PBEsol run on weissbergite (thallium antimony sulfide), (100) face, 8.6-Å-thick slab finished: ionization potential (IP) = 5.0 eV
HLE16 run on hafnium monosulfide(110) surface (space group I41md), 8.3-Å-thick slab finished: ionization potential (IP) = 3.5 eV
HSEsol run on ZrPt2Se5Te (space group Cm), 2D sheet, 3L (remark: doubtful) finished: ionization potential (IP) = 5.3 eV
HSE06 run on CsKNa2Te2(10-10) surface (space group P-3m1), 9.3-Å-thick slab finished: ionization potential (IP) = 4.3 eV
r2SCAN run on Hf2PtSe4Te2, 2D sheet (remark: doubtful) finished: ionization potential (IP) = 5.0 eV
r2SCAN run on Cs5HF4(110) surface (space group I4/m), 13.4-Å-thick slab finished: ionization potential (IP) = 3.2 eV
r2SCAN run on RaPbTeO6(11-20) surface (space group P312), 8.3-Å-thick slab finished: ionization potential (IP) = 7.1 eV
HSE06 run on CsCdInP2(100) surface (space group C2/m), 6.8-Å-thick slab finished: ionization potential (IP) = 3.8 eV
HSE06 run on PrAlH6(11-20) surface (space group R-3m), 9.4-Å-thick slab finished: ionization potential (IP) = 6.0 eV
rVV10 run on PtPdTe2Se2(010) surface (space group Pc), 6.5-Å-thick slab finished: ionization potential (IP) = 5.1 eV
HSE06 run on TaVO5(100) surface (space group P4/n), 13.6-Å-thick slab finished: ionization potential (IP) = 8.4 eV
HSEsol run on Ba2CN2Br2(010) surface (space group C2/m), 4.6-Å-thick slab finished: ionization potential (IP) = 5.8 eV